{"formula": "crystalline AgW/amorphous Al₂O₃", "xc": "r²SCAN", "remark": "a learned potential made the glass", "vacuum work function of the separated metal slab [eV]": 4.038, "unrelaxed W_ad [J/m2]": 1.834}
{"formula": "largely disordered Ca3Sc on amorphous Al2O3 with 4.5 O/nm² between them", "xc": "r²SCAN", "remark": "a learned potential made the glass", "vacuum work function of the separated metal slab [eV]": 2.878}
{"formula": "Ag/amorphous HfO₂", "xc": "r²SCAN", "remark": "a learned potential made the glass", "vacuum work function of the separated metal slab [eV]": 4.011, "unrelaxed W_ad [J/m2]": 0.515}
{"formula": "crystalline Ru3Pt on amorphous Al2O3 with 7 O/nm² between them", "xc": "r²SCAN", "remark": "a learned potential made the glass", "vacuum work function of the separated metal slab [eV]": 6.175, "unrelaxed W_ad [J/m2]": 1.215}
{"formula": "Ti3Si on amorphous HfSiO4", "xc": "r²SCAN", "remark": "a learned potential made the glass", "vacuum work function of the separated metal slab [eV]": 3.448, "unrelaxed W_ad [J/m2]": 2.452}
{"formula": "crystalline Zn/amorphous HfO₂", "xc": "r²SCAN", "remark": "a learned potential made the glass", "vacuum work function of the separated metal slab [eV]": 4.336, "unrelaxed W_ad [J/m2]": 0.551}
{"formula": "Ru3Al on amorphous ZrO2", "xc": "r²SCAN", "remark": "a learned potential made the glass", "vacuum work function of the separated metal slab [eV]": 4.357, "unrelaxed W_ad [J/m2]": 2.331}
{"formula": "largely disordered PtY/amorphous ZrO₂, interfacial oxygen 4.5 nm⁻²", "xc": "r²SCAN", "remark": "a learned potential made the glass", "vacuum work function of the separated metal slab [eV]": 3.596}
{"formula": "crystalline HfAlC₂/amorphous HfO₂, interfacial oxygen 2 nm⁻²", "xc": "r²SCAN", "remark": "a learned potential made the glass", "vacuum work function of the separated metal slab [eV]": 4.668, "unrelaxed W_ad [J/m2]": 3.845}
{"formula": "Pt₃Pb/amorphous HfO₂", "xc": "r²SCAN", "remark": "a learned potential made the glass", "vacuum work function of the separated metal slab [eV]": 4.283, "unrelaxed W_ad [J/m2]": 0.774}
{"formula": "crystalline Tc₃Ni/amorphous Al₂O₃, interfacial oxygen 7 nm⁻²", "xc": "r²SCAN", "remark": "a learned potential made the glass", "vacuum work function of the separated metal slab [eV]": 5.586, "unrelaxed W_ad [J/m2]": 1.856}
{"formula": "crystalline Lu/amorphous ZrO₂", "xc": "r²SCAN", "remark": "a learned potential made the glass", "vacuum work function of the separated metal slab [eV]": 3.173, "unrelaxed W_ad [J/m2]": 5.795}
{"formula": "crystalline Cr₃Hf/amorphous Al₂O₃", "xc": "r²SCAN", "remark": "a learned potential made the glass", "vacuum work function of the separated metal slab [eV]": 3.683, "unrelaxed W_ad [J/m2]": 3.690}
{"formula": "crystalline NiPt on amorphous HfO2 with 4.5 O/nm² between them", "xc": "r²SCAN", "remark": "a learned potential made the glass", "vacuum work function of the separated metal slab [eV]": 6.149, "unrelaxed W_ad [J/m2]": 1.764}
{"formula": "crystalline HfYC₂/amorphous ZrO₂, interfacial oxygen 2 nm⁻²", "xc": "r²SCAN", "remark": "a learned potential made the glass", "vacuum work function of the separated metal slab [eV]": 4.294, "unrelaxed W_ad [J/m2]": 4.107}
{"formula": "crystalline Hf₃AlN₄/amorphous Al₂O₃, interfacial oxygen 7 nm⁻²", "xc": "r²SCAN", "remark": "a learned potential made the glass", "vacuum work function of the separated metal slab [eV]": 4.991}
{"formula": "crystalline V₃NbN₄/amorphous ZrO₂", "xc": "r²SCAN", "remark": "a learned potential made the glass", "vacuum work function of the separated metal slab [eV]": 3.107, "unrelaxed W_ad [J/m2]": 1.917}
{"formula": "crystalline NbTi/amorphous ZrO₂, interfacial oxygen 7 nm⁻²", "xc": "r²SCAN", "remark": "a learned potential made the glass", "vacuum work function of the separated metal slab [eV]": 4.249, "unrelaxed W_ad [J/m2]": 2.837}
{"formula": "Be₃In/amorphous ZrO₂", "xc": "r²SCAN", "remark": "a learned potential made the glass", "vacuum work function of the separated metal slab [eV]": 4.103, "unrelaxed W_ad [J/m2]": 2.440}
{"formula": "crystalline HfTiC₂/amorphous ZrO₂, interfacial oxygen 2 nm⁻²", "xc": "r²SCAN", "remark": "a learned potential made the glass", "vacuum work function of the separated metal slab [eV]": 4.758, "unrelaxed W_ad [J/m2]": 4.562}
{"formula": "crystalline Pt/amorphous HfSiO₄, interfacial oxygen 7 nm⁻²", "xc": "r²SCAN", "remark": "a learned potential made the glass", "vacuum work function of the separated metal slab [eV]": 6.494, "unrelaxed W_ad [J/m2]": 1.006}
{"formula": "largely disordered Ir₃Lu/amorphous ZrO₂, interfacial oxygen 7 nm⁻²", "xc": "r²SCAN", "remark": "a learned potential made the glass", "vacuum work function of the separated metal slab [eV]": 4.473}
{"formula": "crystalline NbYC2 on amorphous ZrO2 with 7 O/nm² between them", "xc": "r²SCAN", "remark": "a learned potential made the glass", "vacuum work function of the separated metal slab [eV]": 4.051}
{"formula": "largely disordered PbZr/amorphous Al₂O₃", "xc": "r²SCAN", "remark": "a learned potential made the glass", "vacuum work function of the separated metal slab [eV]": 3.602, "unrelaxed W_ad [J/m2]": 2.268}
{"formula": "crystalline IrNb on amorphous Al2O3 with 2 O/nm² between them", "xc": "r²SCAN", "remark": "a learned potential made the glass", "vacuum work function of the separated metal slab [eV]": 4.682, "unrelaxed W_ad [J/m2]": 2.862}
{"formula": "HfIr/amorphous HfO₂", "xc": "r²SCAN", "remark": "a learned potential made the glass", "vacuum work function of the separated metal slab [eV]": 3.652, "unrelaxed W_ad [J/m2]": 3.872}
{"formula": "crystalline HfC/amorphous ZrO₂, interfacial oxygen 7 nm⁻²", "xc": "r²SCAN", "remark": "a learned potential made the glass", "vacuum work function of the separated metal slab [eV]": 5.291}
{"formula": "Ca₃Ta/amorphous Al₂O₃", "xc": "r²SCAN", "remark": "a learned potential made the glass", "vacuum work function of the separated metal slab [eV]": 2.796}
{"formula": "crystalline Mo₃ZrN₄/amorphous Al₂O₃, interfacial oxygen 2 nm⁻²", "xc": "r²SCAN", "remark": "a learned potential made the glass", "vacuum work function of the separated metal slab [eV]": 4.783, "unrelaxed W_ad [J/m2]": 3.189}
{"formula": "largely disordered CdPt/amorphous ZrO₂, interfacial oxygen 4.5 nm⁻²", "xc": "r²SCAN", "remark": "a learned potential made the glass", "vacuum work function of the separated metal slab [eV]": 5.231}
{"formula": "largely disordered BaPt/amorphous HfSiO₄, interfacial oxygen 4.5 nm⁻²", "xc": "r²SCAN", "remark": "a learned potential made the glass", "vacuum work function of the separated metal slab [eV]": 2.337}
{"formula": "largely disordered Pb₃Ti/amorphous ZrO₂", "xc": "r²SCAN", "remark": "a learned potential made the glass", "vacuum work function of the separated metal slab [eV]": 3.680, "unrelaxed W_ad [J/m2]": 1.176}